We ran DFT-PBE on orthorhombic AsPV₂O₈ (Amm2, orthorhombic) and found that its density ρ is 3.992 g/cm³, its avg. NN distance rNN is 1.691 Å, its unit-cell parameter a is 6.443 Å, its b is 5.409 Å, its unit-cell edge length c is 8.015 Å and its mean nearest-neighbour (NN) distance of phosphorus for a coordination number of 4 is 1.570 Å.

When a neutral Te vacancy (site 4 of 6) in BiSb3Te6 (Cm) (30-atom cell, from the pure elements) is calculated with PBE+D3(BJ), the defect formation energy is 1.6 eV.

We ran MACE-MPA-0 (machine-learned potential) on a neutral vacancy on the vanadium sublattice in hexagonal VCa₃CAs₂ (P-6m2, hexagonal) (relative to the pure elements, supercell of 28 atoms) and found that its defect formation energy is 0.4 eV.

We ran DFT (LDA) on a 2D sheet of rhombohedral Sb₂Se₂Te (R3m, rhombohedral) (3-layer stack) (remark: doubtful: the gap is so narrow that the bands may be crossed or inverted) and found that its calculated minimum direct band gap is 0.139 eV.

We ran DFT (LDA) on tetragonal Bi₂O₂Se (101) (I4/mmm, tetragonal) (film thickness 3.7 Å) and found that its conduction band minimum below the vacuum level is 3.8 eV.

We ran LAK on hexagonal TiLa₃O₆ (P-62m, hexagonal) and found that its net spin moment is 0.1 μB/atom.

We ran HSE06@PBE on a 2D sheet of monoclinic SnGeSSe (Pm, monoclinic) (2-layer stack) (remark: doubtful) and found that its conduction band minimum below the vacuum level is 3.9 eV.

We ran PET-OMat-S (machine-learned potential) on orthorhombic AlCo₂IrTi₂ (010) (Amm2, orthorhombic) (film thickness 5.6 Å) and found that its surface energy per unit area is 2.1 J m-2.